DFT results

r2SCAN predicts that the Be–vacancy complex (Be_Ga–V_O) in β-gallia (charge +1, at a 4-fold site of Ga and a 3-fold site of O, Cs symmetry) has a mean distance from Be to 3 O neighbours (for the defect's Be) of 1.568 Å and a net spin moment of 0 μB.